## a-HfO$_{2}$ (6.7 OH/nm²), diethylzinc adsorbed on a full inhibitor layer of (dimethylamino)trimethylsilane (bound by SiMe3(NMe2) + H* → SiC3H9* + C2H7N; 2.5 per nm²), supercell area 1.19 nm², p$_{gas}$ = 10 Pa
transition-state theory on optB88-vdW//r2SCAN+rVV10 results
remark: not checked against measurements; one patch of a glass that a learned potential made; with estimated vibrations
log10 θ$_{eq}$ of the intact molecule at 250 °C, neglecting reactions: -6.9

## clean TiN(100), reaction [C4H9S]* + ZrCp(NMe2)3 → NMe2* + [C4H9S]Zr(C5H5)(NMe2)2 (ZrCp(NMe2)3 = (cyclopentadienyl)tris(dimethylamido)zirconium) at a full inhibitor layer of butanethiol (bound by BuSH → C4H9S* + ½ H2; 5.6 per nm²), less one molecule per cell,, in-plane cell area 1.78 nm²
optB88-vdW//r2SCAN+rVV10 results
remark: not checked against measurements; from a constrained structure, not a true saddle; the reference layer relaxed to a lower form
transition-state level, with the zero of energy at the separated reactants: 3.99 eV

## bare Cu(111), bis(cyclopentadienyl)dimethylhafnium adsorbed on a full inhibitor layer of acetylacetone (enol) (bound by Hacac → C5H7O2* + ½ H2; 2.7 per nm²), 1.48 nm² cell
rev-vdW-DF2//r2SCAN+rVV10 results
remark: not checked against measurements
ΔE$_{ads}$ for the molecularly adsorbed state (negative = stable): -0.59 eV

## Ru (0001), bare, reaction Ru(tmm)(CO)3 → Ru(tmm)(CO)2* + CO* (Ru(tmm)(CO)3 = tricarbonyl(trimethylenemethane)ruthenium) at a full inhibitor layer of 1,2-ethanedithiol (bound by ethanedithiol → C2H5S2* + ½ H2; 3.2 per nm²), less one molecule per cell,, supercell area 1.57 nm², p$_{gas}$ = 10 Pa
transition-state theory on rev-vdW-DF2//r2SCAN+rVV10 results
remark: not checked against measurements; an unconfirmed saddle; other bonds change too; the product can fall back, so it assumes a further step that takes 1 s; with estimated vibrations
log10 of the net turnover frequency in s⁻¹ at 150 °C, neglecting competing reactions: -5.7
log10 of the net turnover frequency in s⁻¹ at 250 °C, neglecting competing reactions: -4.6
log10 of the net turnover frequency in s⁻¹ at 350 °C, neglecting competing reactions: -3.9

## W (110), bare, reaction Mo(PhEt)2 → C16H19Mo* + H* (by C-H scission; Mo(PhEt)2 = bis(ethylbenzene)molybdenum) at a full inhibitor layer of aniline (bound by aniline → C6H6N* + ½ H2; 2.7 per nm²), less one molecule per cell,, supercell area 1.48 nm², p$_{gas}$ = 10 Pa
transition-state theory on rev-vdW-DF2//r2SCAN+rVV10 results
remark: not checked against measurements; crowded by its periodic images; with estimated vibrations
common logarithm of the forward reaction rate coefficient (per second, from the adsorbed state) at 250 °C: 11.7

## SiOCH, modeled as methylated amorphous SiO$_{2}$ with 2.8 Si-CH$_{3}$ and 1.4 OH per nm², reaction O-H* + NiCp2 → O-Ni(C5H5)* + CpH (NiCp2 = bis(cyclopentadienyl)nickel) at a full inhibitor layer of (dimethylamino)trimethylsilane (bound by SiMe3(NMe2) + H* → SiC3H9* + C2H7N; 0.7 per nm²), in-plane cell area 1.45 nm²
rev-vdW-DF2//r2SCAN+rVV10 results
remark: not checked against measurements; one patch of a glass that a learned potential made; the slab may have a lower form
transition-state level, with the zero of energy at the separated reactants: 0.77 eV
ΔE‡ (from the adsorbed state): 1.31 eV
ΔE$_{TS}$ = E$_{TS}$(with inhibitor) − E$_{TS}$(without inhibitor), best site on each surface: 0.44 eV
reaction energy to the adsorbed products, relative to the separated reactants: 0.06 eV
reaction energy to the fully separated products, referenced to the separated reactants: 0.92 eV

## amorphous WO$_{3}$ with 4.1 OH/nm² (model of the native oxide on W), reaction MoCl5 → MoCl4* + Cl* at a full inhibitor layer of butylphosphonic acid (bound by BuPO3H2 + OH* → PC4H10O3* + H2O; 1.4 per nm²), in-plane cell area 1.46 nm²
optB88-vdW//r2SCAN+rVV10 results
remark: not checked against measurements; from a constrained structure, not a true saddle; one patch of a glass that a learned potential made; the top may be a constrained point on the way into the layer
transition-state level, with the zero of energy at the separated reactants: -0.37 eV
ΔE$_{TS}$ = E$_{TS}$(with inhibitor) − E$_{TS}$(without inhibitor), best site on each surface: 0.44 eV

## Mo(110), with half a layer of O in threefold hollows (2×1), reaction HfCl4 → HfCl3* + Cl* at a full inhibitor layer of (dimethylamino)trimethylsilane (bound by SiMe3(NMe2) → SiC3H9* + C2H6N*; 1.1 per nm²), less one molecule per cell,, 1.82 nm² cell
optB88-vdW//r2SCAN+rVV10 results
remark: not checked against measurements; from a constrained structure, not a true saddle
transition-state level, with the zero of energy at the separated reactants: -2.43 eV